Calculated properties

With GGA-PBEsol, we obtain for CuGa3As2Se2 in P-4m2, tetragonal a lowest q = 0 optical phonon frequency ν_opt (minus sign if imaginary) of 55.28 cm-1. Calculations on Pb2ZnF6 in I4/mmm, tetragonal with SevenNet-l3i5 (machine-learned potential) yield a lowest q = 0 optical phonon frequency ν_opt (minus sign if imaginary) of -60.61 cm-1. Calculations on TiFeCoIn in F-43m, cubic with MACE-MPA-0 (machine-learned potential) yield a lowest q = 0 optical phonon frequency ν_opt (minus sign if imaginary) of 193.9 cm-1. With GGA-PBEsol, we obtain for MgHg3S2Se2 in R3m, rhombohedral a lowest q = 0 optical phonon frequency ν_opt (minus sign if imaginary) of 19.87 cm-1. Calculations on GaSb (-2.4% biaxial strain in the (001) plane, other dimensions held) with GGA-PBEsol yield a lowest q = 0 optical phonon frequency ν_opt (minus sign if imaginary) of 234.1 cm-1. Calculations on Al7P2NSb4 in R3m, rhombohedral with PET-OMat-S (machine-learned potential) yield a lowest q = 0 optical phonon frequency ν_opt (minus sign if imaginary) of -129.5 cm-1. Calculations on SrY4Ag5 in P4/mmm with r²SCAN yield a lowest q = 0 optical phonon frequency ν_opt (minus sign if imaginary) of 34.06 cm-1. With GGA-PBEsol, we obtain for Nb4Mo3Ir2 in P-3m1 a lowest q = 0 optical phonon frequency ν_opt (minus sign if imaginary) of 85.46 cm-1. With MACE-MPA-0 (machine-learned potential), we obtain for MnAlSi in Pnma, orthorhombic a lowest q = 0 optical phonon frequency ν_opt (minus sign if imaginary) of 163.4 cm-1. Calculations on FeSnAl in I4mm, tetragonal with PET-OMat-S (machine-learned potential) yield a lowest q = 0 optical phonon frequency ν_opt (minus sign if imaginary) of 137.4 cm-1. With GGA-PBEsol, we obtain for KHBr2 in I4/mcm, tetragonal a lowest q = 0 optical phonon frequency ν_opt (minus sign if imaginary) of 37.42 cm-1, a relative permittivity ε_r (electronic contribution, averaged over directions) of 2.991, an orientationally averaged refractive index in the long-wavelength limit of 1.730 and an extraordinary minus ordinary refractive index of -0.205. Calculations on C28H22O2S4 in P21/c (at 2 GPa) with rVV10 yield a lowest q = 0 optical phonon frequency ν_opt (minus sign if imaginary) of 15.81 cm-1. Calculations on MgO10 in P4/mmm, tetragonal with vdW-DF-C09 yield a lowest q = 0 optical phonon frequency ν_opt (minus sign if imaginary) of -264.9 cm-1. With HSE, we obtain for Y2W in I4/mmm, tetragonal a lowest q = 0 optical phonon frequency ν_opt (minus sign if imaginary) of 99.49 cm-1. With GGA-PBEsol, we obtain for ordered CdSe0.8Te0.2 in I4/mmm, tetragonal a lowest q = 0 optical phonon frequency ν_opt (minus sign if imaginary) of 28.73 cm-1, a reflectance at 589 nm of 36.47 %, an index of refraction at 589 nm of 3.942, an imaginary part of the refractive index at 589 nm of 0.631 and an imaginary part of the refractive index at 193 nm of 1.764. With MACE-MPA-0+D3(BJ) (machine-learned potential), we obtain for CaLu2ZrO6 in R3 a lowest q = 0 optical phonon frequency ν_opt (minus sign if imaginary) of 120.6 cm-1. With GGA-PBEsol, we obtain for Nb8Mn in I4/mmm, tetragonal a lowest q = 0 optical phonon frequency ν_opt (minus sign if imaginary) of 100.4 cm-1. Calculations on SrZrNi2Sb2 in R3m, rhombohedral with SevenNet-0 (machine-learned potential) yield a lowest q = 0 optical phonon frequency ν_opt (minus sign if imaginary) of 66.29 cm-1. With GGA-PBEsol, we obtain for Co6Sn5Al in Cmmm, orthorhombic a lowest q = 0 optical phonon frequency ν_opt (minus sign if imaginary) of 91.30 cm-1. With GGA-PBEsol, we obtain for Zn3S2Se in P63mc, hexagonal (at 4 GPa) a lowest q = 0 optical phonon frequency ν_opt (minus sign if imaginary) of 35.78 cm-1, a relative permittivity ε_r (electronic contribution, averaged over directions) of 6.384 and an orientationally averaged refractive index in the long-wavelength limit of 2.527. Calculations on CO2 in Pbcn, orthorhombic with DFT-LDA yield a lowest q = 0 optical phonon frequency ν_opt (minus sign if imaginary) of 26.06 cm-1. With rev-vdW-DF2, we obtain for Sr2TeBr2 in R-3m a lowest q = 0 optical phonon frequency ν_opt (minus sign if imaginary) of 55.06 cm-1. Calculations on Co3B2 in Imma, orthorhombic with MACE-MPA-0 (machine-learned potential) yield a lowest q = 0 optical phonon frequency ν_opt (minus sign if imaginary) of 109.5 cm-1. With rVV10, we obtain for C2H8CdI2N4Se2 in P21/c a lowest q = 0 optical phonon frequency ν_opt (minus sign if imaginary) of 16.09 cm-1.